Calculated properties

Formula & Symmetry & Functional & Result \\
\hline
strontium cobalt fluoride SrCoF$_6$ & R$\bar{3}$ & r2SCAN+U & hole effective mass m$_h$* in the (001) plane 5.0 m_e; c-axis hole effective mass 13 m_e \\
SbF$_5$ & C2/c & r2SCAN+rVV10 & b-axis hole effective mass 14 m_e; effective mass of holes at 10° to the bc-plane normal 15 m_e; valence-band hole effective mass at an angle of 10° to c 29 m_e \\